Calculated properties

cubic SrHfO3 (space group Pm-3m), neutral Hf vacancy, 40-atom cell by LDA → net spin magnetisation per cell 2.069 μ_B, largest single-site spin moment (m_max) 0.390 μ_B
K4SeS (space group P4/mmm) by r2SCAN → bulk modulus B 19 GPa
ZrNb3N4 (space group Pm-3m) by SevenNet-0 (machine-learned potential) → formation enthalpy -1.1 eV/atom
Ta2NbN3 (space group P-6m2), neutral N vacancy (next to 3 Nb and 3 Ta), 24-atom cell, from the pure elements by vdW-DF-cx (remark: doubtful: it includes the strain energy of another functional's geometry) → defect formation energy 5.5 eV
chalcopyrite MgGeP2 by vdW-DF-cx → hole effective mass (harmonic mean over directions) 0.265 m0
Pt2GeSi (010) (space group P21/m), 5.5 Å film by LDA → work function Φ 4.9 eV
rutile-type ZrO2 (100), 12.3 Å film by PBE → E_vac − E_VBM 7.5 eV
Hf4TaNb3Re4 (space group P2/m) by SevenNet-0 (machine-learned potential) → bulk modulus B 192 GPa